Relaxed structures from a DFT study of a Si dangling bond (backed by two Si and one O) near the interface of HfO2 on Si(001)

They can include metastable forms and reference structures, such as a clean host or a free molecule. Learned potentials proposed many of the starting structures, and made any amorphous part.

A reaction's end (H4Hf39O90Si104, charge -1, net moment 1 μB), relaxed in r2SCAN:
237
Lattice="10.8885 0 0 0 10.8885 0 -0.3885 -0.5417 31.6355" pbc="T T T"
Si 2.234 7.903 0.145
O 1.418 9.349 0.22
O 1.219 4.15 0.275
Si 7.664 8.377 0.383
Si 0.201 10.437 0.408
Si 2.421 3.061 0.544
Si 5.439 10.751 0.453
Si 7.476 3.181 0.739
Si 5.848 4.964 0.728
Si 0.004 5.186 0.676
H 3.641 8.491 0.826
Si 1.242 1.3 1.668
Si 9.357 9.456 1.702
Si 6.598 1.348 1.875
Si 9.331 4.014 1.933
Si 3.999 4.086 1.927
Si 6.723 6.786 1.897
Si 4.051 9.551 1.95
Si 1.181 6.771 1.951
Si 8.057 -0.035 3.128
Si 2.529 -0.022 3.166
Si 10.749 2.588 3.154
Si 10.648 8.121 3.204
Si 5.237 2.642 3.294
Si 2.606 5.439 3.251
Si 8.072 5.454 3.303
Si 5.341 8.108 3.271
Si 1.224 4.007 4.528
Si 1.162 9.489 4.536
Si 3.892 1.274 4.618
Si 9.388 1.288 4.562
Si 6.647 4.048 4.588
Si 3.931 6.783 4.629
Si 6.715 9.506 4.561
Si 9.406 6.783 4.666
Si 5.312 -0.062 5.929
Si 10.724 -0.055 5.943
Si 2.548 2.668 5.948
Si 8.027 2.671 5.917
Si 10.784 5.378 5.933
Si 2.542 8.147 5.93
Si 5.289 5.401 5.965
Si 8.023 8.145 5.97
Si 1.187 1.315 7.303
Si 6.66 1.315 7.3
Si 3.921 4.031 7.319
Si 9.392 4.034 7.279
Si 1.224 6.753 7.318
Si 6.653 6.78 7.307
Si 3.931 9.481 7.287
Si 9.378 9.487 7.339
Si 2.572 -0.041 8.627
Si 8.037 5.412 8.62
Si 8.006 -0.042 8.684
Si 5.296 2.67 8.665
Si 10.73 2.684 8.656
Si 2.577 5.397 8.691
Si 5.273 8.118 8.656
Si 10.736 8.11 8.674
Si 3.904 1.306 10.016
Si 9.377 1.336 10.025
Si 1.195 4.03 10.045
Si 6.677 4.07 9.982
Si 9.374 6.739 10.035
Si 3.95 6.758 10.048
Si 1.233 9.486 10
Si 6.616 9.478 10.033
Si -0.116 -0.023 11.337
Si 8.031 2.737 11.348
Si 5.24 -0.048 11.382
Si 2.559 2.66 11.394
Si 5.323 5.381 11.379
Si 10.741 5.397 11.41
Si 2.579 8.132 11.37
Si 7.963 8.074 11.359
Si 6.59 1.419 12.63
Si 9.368 9.481 12.589
Si 3.955 4.014 12.727
Si 1.262 6.751 12.736
Si 1.207 1.309 12.794
Si 9.38 4.047 12.796
Si 6.641 6.715 12.807
Si 3.896 9.473 12.793
Si 7.998 0.033 13.79
Si 10.702 8.134 13.943
Si 5.281 2.68 14.13
Si 2.666 5.394 14.086
Si 5.234 8.069 14.134
Si 2.553 -0.042 14.187
Si -0.111 2.713 14.163
Si 8.01 5.359 14.2
Si 6.69 9.591 15.141
Si 9.244 1.309 15.288
Si 9.482 6.761 15.4
Si 1.123 9.41 15.419
Si 1.325 4.085 15.514
Si 3.97 1.293 15.567
Si 6.603 4.011 15.601
Si 3.937 6.707 15.631
Si 8.125 8.339 16.411
Si 10.332 10.595 16.537
Si 1.994 7.609 16.638
Si 5.564 -0.023 16.739
Si 0.348 5.864 16.7
Si 7.69 2.28 16.77
Si 2.923 2.96 16.887
Si 5.155 5.193 17.094
O 9.185 9.482 17.197
O 6.646 1.096 17.331
O 7.003 7.645 17.329
O 4.044 4.009 17.59
O 10.593 0.426 18.008
H 8.394 2.824 17.959
H 2.185 8.048 18.04
O 5.015 9.884 17.966
O -0.019 5.42 18.218
O 2.361 2.334 18.3
O 5.745 5.755 18.527
Hf 5.972 8.003 19.005
Hf 9.221 10.236 19.285
Hf 0.984 1.4 19.442
O 7.701 8.998 19.407
O 1.666 10.299 19.54
O 3.904 7.893 19.576
Hf 3.672 10.002 19.692
O 10.568 2.846 19.779
O 8.077 0.902 19.876
O 4.316 1.068 19.928
O 8.576 6.166 19.85
O 5.957 3.021 20.03
Hf 10.11 4.869 19.952
Hf 3.92 3.177 20.169
O 10.099 8.756 20.301
Hf 6.815 4.969 20.424
O 2.464 4.57 20.476
O 8.491 3.786 20.634
O 5.471 9.741 20.63
O 6.505 7.139 20.731
O 10.477 0.387 20.773
Hf 6.237 0.908 20.762
O 4.799 5.074 21.037
O 2.069 1.976 21.062
Hf 3.327 6.628 21.128
Hf 8.366 7.859 21.162
Hf 9.201 2.022 21.362
O 0.331 5.29 21.54
Hf 0.848 9.594 21.469
O 1.507 7.659 21.575
O 2.942 10.082 21.631
O 7.599 9.92 21.893
O 7.305 1.956 22.17
O 4.022 2.903 22.223
Hf 1.655 3.822 22.274
O 4.411 7.676 22.325
O 9.126 6.37 22.421
O 6.884 4.969 22.481
O 5.234 0.5 22.641
O -0.236 2.838 22.551
Hf 3.189 0.891 22.725
Hf 5.68 9.131 22.747
O 3.022 5.448 22.932
O 10.172 8.755 22.853
Hf 0.15 6.779 22.996
Hf 5.003 4.545 23.207
O 7.396 7.98 23.242
O 1.06 -0.233 23.26
O 9.209 0.783 23.397
O 2.028 2.273 23.677
Hf 8.607 9.77 23.71
Hf 7.818 6.025 24.012
Hf 0.196 1.498 24.082
Hf 6.773 1.507 24.077
O 0.853 5.06 24.062
O 1.632 7.745 24.342
O 5.988 3.268 24.376
O 6.646 10.374 24.439
O 3.295 -0.232 24.482
O 5.706 6.007 24.513
O 9.924 6.674 24.84
O 4.947 8.601 24.755
Hf 2.609 6.008 24.957
O 3.652 4.251 25.099
O 8.535 4.438 25.208
Hf 1.648 9.598 25.248
O 0.238 2.879 25.536
O 5.114 1.366 25.592
O 8.838 9.629 25.701
O 0.713 0.418 25.791
O 7.98 1.531 25.756
Hf 10.506 4.824 25.771
O 7.634 7.057 25.841
Hf 4.783 10.297 25.881
Hf 5.657 7.271 26.1
Hf 4.359 3.007 26.425
O 1.398 5.683 26.55
O 3.647 6.843 26.511
Hf 9.395 7.783 26.567
O 0.328 8.734 26.712
Hf 7.783 3.302 26.836
O 3.046 9.509 26.774
O 5.925 4.201 26.892
O 6.214 9.213 27.05
Hf 7.992 -0.121 27.303
Hf 0.46 1.842 27.357
O 2.484 2.707 27.353
O 9.76 3.394 27.351
O 9.87 6.005 27.514
O 4.487 0.344 27.941
O 9.801 0.514 27.863
O 7.092 1.717 28.015
O 6.096 6.748 28.122
Hf 2.326 6.665 28.152
O 8.881 8.912 28.21
O 1.422 0.241 28.541
O 7.815 4.336 28.741
O 3.661 5.281 28.697
Hf -0.084 9.739 28.668
O 4.723 2.96 28.76
Hf 3.11 9.947 28.778
Hf 5.842 4.898 28.884
Hf 10.055 4.625 29.028
O 1.621 8.484 28.976
O 0.498 2.967 29.105
O 6.935 -0.429 29.183
Hf 2.474 3.618 29.172
O 1.165 5.35 29.151
Hf 6.364 8.495 29.189
Hf 5.633 1.182 29.284
O 4.38 8.489 29.261
O 7.497 7.358 30.485
O 10.24 10.174 30.521
O 4.487 0.015 30.69
O 2.775 2.409 30.734
O 5.385 4.853 30.803
H 7.278 2.282 30.894
O 9.794 5.114 30.932
O 6.122 9.027 31.58

A reaction's end (H4Hf39O90Si104, charge -1, net moment 1 μB), relaxed in r2SCAN:
237
Lattice="10.8885 0 0 0 10.8885 0 -0.3885 -0.5417 31.6355" pbc="T T T"
O 1.334 9.343 0.158
O 1.198 4.145 0.268
Si 7.639 8.377 0.385
Si 0.165 10.474 0.404
Si 5.36 10.706 0.432
Si 2.411 3.069 0.545
Si 7.447 3.173 0.739
Si 5.832 4.97 0.725
Si 10.874 5.184 0.654
Si 2.395 8.214 0.697
Si 1.24 1.309 1.683
Si 9.328 9.472 1.697
Si 6.538 1.331 1.848
Si 9.309 4.021 1.929
Si 3.978 4.101 1.932
Si 6.698 6.79 1.9
Si 3.931 9.497 1.887
Si 1.142 6.741 1.977
Si 8.017 -0.026 3.117
Si 2.554 0.012 3.185
Si 10.73 2.598 3.153
Si 5.286 8.119 3.236
Si 10.629 8.146 3.209
Si 5.22 2.653 3.291
Si 2.591 5.437 3.281
Si 8.055 5.466 3.301
Si 1.196 4.009 4.542
Si 1.16 9.517 4.531
Si 6.67 9.51 4.539
Si 3.878 1.311 4.64
Si 9.36 1.296 4.552
Si 6.633 4.057 4.584
Si 3.917 6.799 4.635
Si 9.386 6.799 4.667
Si 5.295 -0.047 5.929
Si 10.702 -0.043 5.936
Si 8.011 2.682 5.916
Si 10.763 5.394 5.938
Si 2.523 8.163 5.93
Si 2.529 2.689 5.966
Si 5.275 5.411 5.964
Si 7.991 8.163 5.957
Si 1.166 1.324 7.304
Si 6.646 1.324 7.3
Si 3.906 4.049 7.327
Si 9.374 4.045 7.28
Si 1.209 6.767 7.319
Si 6.639 6.79 7.304
Si 3.915 9.495 7.287
Si 9.355 9.498 7.33
Si 2.555 -0.03 8.627
Si 8.021 5.423 8.621
Si 7.993 -0.03 8.684
Si 5.281 2.68 8.665
Si 10.714 2.695 8.658
Si 2.563 5.415 8.696
Si 5.259 8.129 8.653
Si 10.716 8.122 8.67
Si 3.89 1.316 10.016
Si 9.364 1.346 10.027
Si 1.183 4.041 10.044
Si 6.664 4.079 9.983
Si 9.361 6.75 10.035
Si 1.217 9.495 9.999
Si 6.604 9.487 10.031
Si 3.939 6.772 10.051
Si -0.128 -0.014 11.338
Si 8.019 2.747 11.349
Si 5.229 -0.039 11.382
Si 2.548 2.671 11.395
Si 5.311 5.391 11.379
Si 10.73 5.407 11.409
Si 2.566 8.144 11.371
Si 7.951 8.084 11.36
Si 6.58 1.426 12.63
Si 9.359 9.488 12.59
Si 3.946 4.022 12.727
Si 1.254 6.759 12.737
Si 1.198 1.317 12.794
Si 9.372 4.055 12.797
Si 6.631 6.722 12.808
Si 3.886 9.481 12.793
Si 7.99 0.041 13.791
Si 10.694 8.14 13.943
Si 5.273 2.687 14.129
Si 2.659 5.402 14.087
Si 5.226 8.077 14.135
Si 2.545 -0.034 14.188
Si -0.119 2.72 14.164
Si 8.002 5.366 14.2
Si 6.685 9.596 15.141
Si 9.239 1.314 15.29
Si 9.478 6.765 15.401
Si 1.117 9.414 15.419
Si 1.321 4.09 15.515
Si 3.965 1.297 15.568
Si 6.598 4.015 15.6
Si 3.931 6.712 15.634
Si 8.12 8.343 16.41
Si 10.328 10.599 16.538
Si 1.989 7.614 16.639
Si 5.561 -0.019 16.74
Si 0.345 5.869 16.702
Si 7.685 2.284 16.771
Si 2.92 2.963 16.888
Si 5.153 5.196 17.095
O 9.181 9.485 17.197
O 6.641 1.101 17.333
O 6.997 7.648 17.325
O 4.043 4.011 17.593
O 10.594 0.424 18.01
H 8.39 2.83 17.96
H 2.179 8.053 18.041
O 5.015 9.885 17.966
O -0.017 5.418 18.219
O 2.362 2.334 18.301
O 5.748 5.754 18.527
Hf 5.978 8 19.009
Hf 9.226 10.23 19.288
Hf 0.99 1.395 19.444
O 7.711 8.988 19.406
O 1.674 10.296 19.54
O 3.911 7.89 19.576
Hf 3.679 9.998 19.692
O 10.574 2.84 19.782
O 8.579 6.157 19.848
O 8.082 0.896 19.88
O 4.321 1.065 19.928
O 5.964 3.014 20.029
Hf 10.115 4.863 19.953
Hf 3.926 3.173 20.166
O 10.109 8.75 20.301
Hf 6.823 4.964 20.425
O 2.474 4.565 20.474
O 8.497 3.779 20.635
O 5.483 9.739 20.627
O 6.512 7.134 20.735
O 10.484 0.381 20.775
Hf 6.241 0.91 20.763
O 4.809 5.068 21.037
O 2.076 1.971 21.062
Hf 3.338 6.624 21.126
Hf 8.376 7.854 21.163
Hf 9.209 2.016 21.366
O 0.341 5.282 21.538
Hf 0.857 9.588 21.47
O 1.518 7.652 21.573
O 2.95 10.075 21.631
O 7.62 9.902 21.889
O 7.312 1.949 22.176
O 4.033 2.894 22.219
Hf 1.664 3.813 22.271
O 4.419 7.673 22.327
O 9.138 6.36 22.418
O 6.896 4.954 22.482
O 5.244 0.49 22.641
O -0.227 2.83 22.555
Hf 3.199 0.881 22.727
Hf 5.696 9.124 22.744
O 3.033 5.441 22.927
O 10.188 8.746 22.854
Hf 0.161 6.772 22.993
Hf 5.013 4.534 23.204
O 7.41 7.968 23.243
O 1.073 -0.238 23.259
O 9.219 0.776 23.401
O 2.04 2.267 23.677
Hf 8.621 9.761 23.712
Hf 7.833 6.015 24.01
Hf 0.209 1.488 24.083
Hf 6.79 1.496 24.087
O 0.864 5.05 24.058
O 1.643 7.739 24.341
O 5.98 3.25 24.384
O 6.67 10.364 24.428
O 3.308 -0.238 24.486
O 5.726 5.996 24.51
O 9.939 6.664 24.838
O 4.968 8.597 24.753
Hf 2.621 5.999 24.944
O 3.664 4.246 25.088
O 8.547 4.426 25.213
Hf 1.664 9.589 25.258
O 0.253 2.869 25.539
O 5.139 1.346 25.601
O 8.859 9.623 25.705
O 0.731 0.411 25.793
O 7.996 1.521 25.767
Hf 10.52 4.814 25.766
O 7.655 7.05 25.839
Hf 4.789 10.283 25.891
Hf 5.679 7.262 26.093
Hf 4.386 3.003 26.405
O 1.416 5.669 26.546
O 3.665 6.837 26.487
Hf 9.415 7.78 26.568
O 0.352 8.72 26.723
O 3.058 9.499 26.782
Hf 7.806 3.292 26.851
O 5.947 4.189 26.894
O 6.233 9.204 27.05
Hf 8.014 -0.131 27.313
O 2.515 2.699 27.345
Hf 0.486 1.833 27.358
O 9.783 3.39 27.358
O 9.898 6.001 27.512
O 4.504 0.327 27.945
O 9.826 0.503 27.864
O 7.107 1.704 28.027
Hf 2.346 6.674 28.119
O 6.124 6.735 28.111
O 8.905 8.904 28.216
O 1.441 0.227 28.549
O 7.833 4.33 28.744
O 3.684 5.29 28.677
Hf -0.064 9.727 28.692
O 4.742 2.953 28.769
Hf 3.13 9.937 28.808
Hf 5.864 4.892 28.885
Hf 10.1 4.633 29.023
O 1.645 8.467 28.994
O 0.538 2.98 29.093
O 6.942 -0.444 29.192
Hf 2.513 3.623 29.162
O 1.21 5.374 29.182
O 4.377 8.437 29.234
Hf 6.363 8.479 29.183
Hf 5.644 1.169 29.287
O 7.488 7.355 30.489
O 10.22 10.24 30.518
O 4.431 -0.038 30.646
O 2.784 2.428 30.742
O 5.37 4.863 30.8
H 7.259 2.292 30.89
O 9.781 5.118 30.916
H 2.658 6.994 31.175
O 6.086 9.013 31.573

A reaction's end (H4Hf39O90Si104, charge -1, net moment 1 μB), relaxed in r2SCAN:
237
Lattice="10.8885 0 0 0 10.8885 0 -0.3885 -0.5417 31.6355" pbc="T T T"
Si 2.638 8.302 0.149
O 1.276 9.243 0.223
O 1.176 4.104 0.281
Si 7.609 8.35 0.366
Si 0.169 10.438 0.406
Si 5.315 10.666 0.433
Si 2.401 3.038 0.542
Si 7.403 3.13 0.73
Si 5.814 4.947 0.724
Si 10.822 5.099 0.676
H 1.977 6.94 0.793
Si 1.241 1.271 1.682
Si 9.3 9.465 1.667
Si 6.504 1.291 1.835
Si 9.262 3.946 1.931
Si 3.964 4.073 1.931
Si 6.692 6.762 1.894
Si 3.866 9.428 1.858
Si 1.062 6.611 2.07
Si 7.996 -0.05 3.107
Si 10.722 2.555 3.149
Si 2.559 -0.02 3.175
Si 5.266 8.096 3.207
Si 10.63 8.171 3.18
Si 5.212 2.628 3.287
Si 2.593 5.382 3.319
Si 8.052 5.439 3.292
Si 9.347 1.264 4.548
Si 1.163 9.507 4.529
Si 6.653 9.477 4.521
Si 3.873 1.281 4.634
Si 1.182 3.961 4.556
Si 6.627 4.035 4.579
Si 3.919 6.78 4.634
Si 9.403 6.777 4.636
Si 5.293 -0.073 5.92
Si 10.695 -0.068 5.933
Si 8.006 2.659 5.909
Si 10.761 5.372 5.932
Si 2.519 8.14 5.925
Si 7.994 8.136 5.931
Si 2.528 2.651 5.971
Si 5.272 5.388 5.961
Si 1.16 1.296 7.306
Si 6.642 1.3 7.293
Si 3.902 4.027 7.323
Si 9.369 4.025 7.273
Si 1.206 6.745 7.314
Si 6.643 6.769 7.293
Si 3.912 9.474 7.281
Si 9.348 9.471 7.32
Si 2.553 -0.053 8.626
Si 8.019 5.404 8.616
Si 5.262 8.11 8.642
Si 7.991 -0.051 8.676
Si 5.279 2.66 8.659
Si 10.712 2.678 8.651
Si 2.561 5.396 8.691
Si 10.713 8.101 8.663
Si 3.888 1.298 10.011
Si 9.362 1.328 10.019
Si 1.18 4.024 10.04
Si 6.66 4.061 9.977
Si 9.359 6.731 10.029
Si 3.94 6.755 10.043
Si 1.213 9.475 9.995
Si 6.601 9.47 10.025
Si -0.129 -0.028 11.333
Si 8.018 2.732 11.343
Si 5.228 -0.053 11.377
Si 2.547 2.655 11.39
Si 5.311 5.376 11.374
Si 10.729 5.393 11.405
Si 2.567 8.128 11.365
Si 7.95 8.069 11.354
Si 6.579 1.413 12.625
Si 9.357 9.475 12.584
Si 3.944 4.01 12.722
Si 1.253 6.747 12.732
Si 1.197 1.304 12.79
Si 9.37 4.043 12.792
Si 6.63 6.71 12.803
Si 3.885 9.469 12.789
Si 7.991 0.031 13.788
Si 10.696 8.132 13.94
Si 5.274 2.679 14.126
Si 2.659 5.392 14.085
Si 5.227 8.068 14.131
Si 2.546 -0.044 14.185
Si -0.118 2.711 14.16
Si 8.003 5.357 14.196
Si 6.685 9.588 15.14
Si 9.239 1.306 15.286
Si 9.477 6.759 15.399
Si 1.117 9.408 15.418
Si 1.319 4.083 15.513
Si 3.965 1.292 15.564
Si 6.598 4.011 15.597
Si 3.931 6.706 15.629
Si 8.124 8.341 16.413
Si 10.33 10.596 16.54
Si 1.99 7.608 16.638
Si 5.561 -0.022 16.737
Si 0.344 5.863 16.701
Si 7.687 2.281 16.767
Si 2.922 2.961 16.885
Si 5.154 5.195 17.095
O 9.183 9.484 17.198
O 6.643 1.098 17.328
O 7.002 7.648 17.33
O 4.043 4.01 17.587
O 10.596 0.427 18.01
H 8.391 2.826 17.956
H 2.183 8.045 18.04
O 5.016 9.887 17.966
O -0.018 5.421 18.22
O 2.361 2.335 18.297
O 5.745 5.757 18.527
Hf 5.978 8.008 19.01
Hf 9.225 10.24 19.292
Hf 0.99 1.405 19.446
O 7.71 8.999 19.408
O 1.675 10.306 19.543
O 3.911 7.902 19.579
Hf 3.681 10.011 19.697
O 10.574 2.851 19.78
O 8.084 0.909 19.88
O 4.323 1.078 19.929
O 8.585 6.168 19.856
O 5.966 3.027 20.034
Hf 10.121 4.873 19.96
Hf 3.928 3.187 20.173
O 10.108 8.762 20.308
Hf 6.826 4.975 20.43
O 2.475 4.581 20.478
O 8.501 3.792 20.64
O 5.485 9.752 20.63
O 6.515 7.142 20.733
O 10.484 0.392 20.777
Hf 6.244 0.923 20.766
O 4.811 5.081 21.042
O 2.078 1.987 21.061
Hf 3.339 6.638 21.134
Hf 8.375 7.864 21.167
Hf 9.211 2.028 21.369
O 0.345 5.298 21.547
Hf 0.858 9.603 21.474
O 1.52 7.668 21.578
O 2.952 10.09 21.633
O 7.622 9.92 21.892
O 7.316 1.963 22.178
O 4.03 2.914 22.224
Hf 1.671 3.832 22.279
O 4.426 7.686 22.328
O 9.144 6.378 22.428
O 6.9 4.972 22.487
O 5.245 0.509 22.641
O -0.224 2.848 22.553
Hf 3.2 0.899 22.728
Hf 5.697 9.141 22.747
O 3.034 5.461 22.937
O 10.193 8.764 22.864
Hf 0.169 6.789 23.002
Hf 5.014 4.556 23.209
O 7.412 7.983 23.243
O 1.074 -0.215 23.259
O 9.22 0.794 23.406
O 2.042 2.285 23.681
Hf 8.622 9.777 23.715
Hf 7.841 6.029 24.019
Hf 0.209 1.512 24.087
Hf 6.792 1.514 24.09
O 0.871 5.071 24.072
O 1.65 7.758 24.346
O 5.979 3.267 24.383
O 6.668 10.382 24.43
O 3.312 -0.221 24.48
O 5.735 6.011 24.517
O 9.947 6.685 24.849
O 4.969 8.611 24.753
Hf 2.624 6.024 24.97
O 3.672 4.271 25.101
O 8.557 4.447 25.23
Hf 1.661 9.612 25.253
O 0.254 2.896 25.539
O 5.138 1.363 25.601
O 8.851 9.644 25.709
O 0.734 0.438 25.793
O 7.994 1.54 25.773
Hf 10.535 4.845 25.784
O 7.662 7.074 25.838
Hf 4.788 10.299 25.887
Hf 5.685 7.28 26.095
Hf 4.395 3.021 26.411
O 3.676 6.864 26.505
O 1.43 5.704 26.576
Hf 9.419 7.801 26.574
O 0.345 8.758 26.712
O 3.051 9.532 26.774
Hf 7.824 3.303 26.864
O 5.965 4.192 26.904
O 6.229 9.216 27.053
Hf 8.013 -0.121 27.321
O 2.524 2.721 27.348
Hf 0.493 1.861 27.358
O 9.801 3.422 27.369
O 9.901 6.029 27.529
O 4.515 0.343 27.944
O 9.821 0.54 27.863
O 7.112 1.711 28.042
O 6.138 6.738 28.107
Hf 2.4 6.709 28.175
O 8.912 8.935 28.216
O 1.447 0.264 28.536
O 3.712 5.287 28.677
Hf -0.066 9.762 28.675
O 4.753 2.957 28.778
O 7.849 4.335 28.759
Hf 3.125 9.976 28.797
Hf 5.884 4.897 28.893
Hf 10.122 4.658 29.037
O 1.622 8.52 28.996
O 0.55 3.002 29.1
O 6.932 -0.448 29.203
Hf 2.527 3.636 29.168
O 1.231 5.393 29.193
O 4.329 8.406 29.152
Hf 6.324 8.482 29.178
Hf 5.652 1.174 29.299
O 7.461 7.338 30.468
O 10.261 10.242 30.52
O 4.402 -0.078 30.629
O 2.783 2.423 30.743
O 5.367 4.852 30.803
H 7.238 2.265 30.88
O 9.785 5.108 30.941
O 6.04 8.973 31.554
